| formula | symmetry | system | functional | result |
|---|---|---|---|---|
| rhombohedral BiFeO3 | - | +1.5% biaxial strain in the (0001) plane, other dimensions held | SevenNet-l3i5 (machine-learned potential) | strain energy per atom 5.304 meV atom⁻¹; average in-plane stress (tensile positive) 4.277 GPa |
| Y3TaO7 | Cmcm | +2% biaxial strain in the (001) plane | PET-OMat-S (machine-learned potential) | strain energy per atom 9.132 meV atom⁻¹; average in-plane stress (tensile positive) 5.305 GPa |
| MnFe5Ni6 | P4/mmm | -3% biaxial strain in the (001) plane | MACE-MPA-0 (machine-learned potential) | strain energy per atom 16.79 meV atom⁻¹; average in-plane stress (tensile positive) -8.329 GPa |
| YPb2TaO6 | Amm2 | +3% uniaxial strain along [010] | PET-OMAD-S (machine-learned potential) | strain energy per atom 4.899 meV atom⁻¹; uniaxial stress σ (positive in tension) 3.366 GPa |
| 2H-Ge | - | +3% shear strain between [1-100] and [0001] | r²SCAN | strain energy per atom 2.865 meV atom⁻¹; shear stress 1.334 GPa |
| TiSiC2 | P3m1 | +2% biaxial strain in the (0001) plane, other dimensions held | LDA | strain energy per atom 12.76 meV atom⁻¹; average in-plane stress (tensile positive) 8.536 GPa |
| monoclinic KO3Cl | - | +1.5% shear strain between [100] and [010] | PBEsol | strain energy per atom 0.186 meV atom⁻¹; shear stress 0.230 GPa |
| HfZrO4 | P-4m2 | +1.6% uniaxial strain along [001], other dimensions held | PBE | strain energy per atom 1.968 meV atom⁻¹; uniaxial stress σ (positive in tension) 3.832 GPa |